DFT results

a-SiO$_2$ with CH$_3$ bonded to surface Si at 4.1 groups/nm², O atom (bonded to C and Hf; one of 3 alike) of intact adsorbed Hf(OMe)4, surface concentration Γ = 0.69 nm⁻² / r2SCAN ΔSCF on r2SCAN+rVV10 geometries (remark: its lab check passed, but had no case like this; one small patch, and a learned potential made the glass) / O 1s core ionization energy (relative to the vacuum level of the surface with no adsorbate, calibrated using one experimental peak): 536.48 eV / O 1s relative binding energy (substrate line set to zero): -0.85 eV / ΔBE_initial(O 1s) vs. substrate peak: -0.35 eV / screening component of the substrate-referenced oxygen 1s binding-energy shift: -0.50 eV
hydroxylated monoclinic HfO$_2$($\bar{1}$11) surface (2.3 terminal OH/nm², 2.3 bridging OH/nm²), surface O atom (bonded to H and Hf, and to C of the adsorbate; 0.3 Å above the adsorbate-free surface's top heavy atom) beside intact adsorbed acetone, surface concentration Γ = 0.76 nm⁻² / HSE06 ΔSCF on r2SCAN+rVV10 geometries (remark: its lab check passed, but had no case like this; a bond of the surface opens) / O 1s core ionization energy (relative to the vacuum level of the surface with no adsorbate, calibrated using one experimental peak): 538.13 eV / O 1s relative binding energy (substrate line set to zero): 2.94 eV
amorphous Al$_2$O$_3$ with 7.2 OH groups/nm², O atom (bonded to C and Hf, and to Al of the surface; O-C 1.42 Å, O-Hf 2.33 Å, O-surface Al 1.85 Å) of intact adsorbed Hf(OMe)4, surface concentration Γ = 0.90 nm⁻² / HSE06 ΔSCF on r2SCAN+rVV10 geometries (remark: its lab check passed, but had no case like this; one small patch, and a learned potential made the glass; the surface is metastable, as it has a lower form; partly dissociated, with a bond stretched by over 18%; a bond of the surface opens) / O 1s core ionization energy (relative to the vacuum level of the surface with no adsorbate, calibrated using one experimental peak): 536.58 eV / O 1s relative binding energy (substrate line set to zero): 0.59 eV
bare monoclinic ZrO2(-111), surface O atom (bonded to H and 2 Zr; 0.1 Å above the adsorbate-free surface's top heavy atom) beside reacted HCOOH (split into CHO2 (on Zr) and H (on O)), coverage 0.75 per nm² / PBEsol ΔSCF on r2SCAN+rVV10 geometries (remark: its lab check passed, but had no case like this; other products may be lower) / O 1s core ionization energy (relative to the vacuum level of the surface with no adsorbate, calibrated using one experimental peak): 536.76 eV / O 1s relative binding energy (substrate line set to zero): 1.42 eV